Simulation summary

| formula | symmetry | system | functional | remark | result |
|---|---|---|---|---|---|
| amorphous SiO2 surface carrying 4.1 × 10¹⁴ OH/cm² | - | band of the bend of OH bonded to Si (mixed with the Si-O stretch of OH bonded to Si; the lower in wavenumber of 2 such; one mode per cell) at the reacting site before the step O-SiHCl2* + H2O → O-SiHCl(OH)* + HCl (earlier: SiHCl3 binds at O-H and loses Cl as HCl), slab model with a cell area of 1.5 nm² | GGA-PBEsol | such values missed their lab check in r2SCAN+rVV10; one small patch, and a learned potential made the glass | harmonic wavenumber 992 cm-1 |
| bare Ir(111) | - | band of the rock of CH2 bonded to two Ir (mixed with the in-plane vibration of H bonded to three Ir; one mode per cell) at the reacting site after the step Me* → CH2* + H* (earlier: Me is adsorbed alone), 1.0 nm² cell | r²SCAN+rVV10 | such values missed their lab check in r2SCAN+rVV10; other bonds also changed, which the equation doesn't show; the product may have lower forms | harmonic wavenumber 724 cm-1; harmonic wavenumber with D in place of H 540 cm-1 |
| corundum (alumina) | - | carbon dopant on an oxygen site next to a carbon dopant on an oxygen site, charge +1, C1 symmetry, local vibrational mode: the only one, mainly a stretch of C-C | RPBE at r²SCAN's lattice | its lab check passed, but had no case like this | harmonic wavenumber 1498 cm-1 |
| Si(110) surface with all other sites capped by H | - | band of the antisymmetric Si-Cl stretch of Cl bonded to Si (2 modes per cell) at the reacting site after the step SiCl4(g) → SiCl3* + Cl* (at two bonded surface atoms (bare Si and bare Si)), slab model with a cell area of 1.3 nm² | GGA-PBEsol | the product may have lower forms | harmonic wavenumber (intensity-weighted mean) 554 cm-1 |
| AlAs (aluminum arsenide) | - | arsenic vacancy defect next to a hydrogen interstitial, charge 0, C2v symmetry, local vibrational mode: the 3rd highest of 7, a bend or wag of H across its bonds to Al and Al | PBEsol at r²SCAN's lattice | the cell may be too small; may depend on the cell's size and k-points | harmonic wavenumber 605 cm-1 |
| HfSiO4 | I41/amd | Si on Hf's site next to Si on Hf's site, charge +2, C1 symmetry, local vibrational mode: the highest of 4 found about its light atoms, in a phonon gap | RPBE at r²SCAN's lattice | its lab check passed, but had no case like this; further local modes may be missing | harmonic wavenumber 735 cm-1 |
| hydroxylated monoclinic HfO2(-111) with terminal and bridging OH densities of 2.3 and 2.3 nm⁻² respectively | - | band of the bend of OH bonded to Hf (one mode per cell) at the reacting site before the step O-H* + ZrCl4 → O-ZrCl3* + HCl, slab model with a cell area of 1.3 nm² | GGA-PBEsol | such values missed their lab check in r2SCAN+rVV10 | harmonic wavenumber 686 cm-1 |
| 3C-silicon carbide | F-43m, cubic | boron dopant on a silicon site next to a phosphorus dopant on a silicon site, 3C polytype, charge 0, Cs symmetry, local vibrational mode: the 2nd highest of 4, mostly of atoms other than the defect's P and B, in a phonon gap | PBEsol at r²SCAN's lattice | its lab check passed, but had no case like this | harmonic wavenumber 710 cm-1 |
| hexagonal lanthanum oxide | P-3m1, trigonal | nitrogen dopant on an oxygen site next to a strontium dopant on a lanthanum site, charge +3, at a 4-fold site of O, C1 but nearly Cs symmetry, local vibrational mode: the 3rd highest of 3, mostly of atoms other than the defect's N | PBEsol at r²SCAN's lattice | its lab check passed, but had no case like this | harmonic wavenumber 638 cm-1 |
| cubic yttrium oxide | - | silicon dopant on an yttrium site next to an oxygen vacancy defect, charge +2, C1 symmetry, local vibrational mode: the 3rd highest of 4, mainly a stretch of O-Si | HSE06 at r²SCAN's lattice | its lab check passed, but had no case like this | harmonic wavenumber 767 cm-1 |
| β-Si3N4(0001) functionalized with NH2 at 6.0/nm² and NH at 6.0/nm² | - | band of the symmetric N-H stretch of hydrogen-bonded NH2 bonded to Si (one mode per cell) at the reacting site after the step Ru(chd)(CO)3 → Ru(chd)(CO)2* + CO (chd = 1,3-cyclohexadiene), slab model with a cell area of 1.5 nm² | rev-vdW-DF2 | such values missed their lab check in r2SCAN+rVV10; the product may have lower forms | harmonic wavenumber 3432 cm-1 |
| zinc-blende GaAs | F-43m | Be on Ga's site next to a vacancy of As, charge 0, Cs symmetry, local vibrational mode: the 2nd highest of 3, mainly a stretch of As-Be | RPBE at r²SCAN's lattice | - | harmonic wavenumber (64-site cell, one k-point) 589 cm-1 |